{"formula": "NH3 at an sulfur site in freestanding monolayer 2H-WS2", "xc": "r2SCAN+rVV10", "thermodynamically stable charge state with the Fermi level at mid-gap [e]": 0.00}
{"formula": "Pt-site Zr in free-standing 1T-PtSe2 single layer", "xc": "HSE06", "thermodynamically stable charge state with the Fermi level at mid-gap [e]": 0.00, "only stable defect charge [e]": 0.00}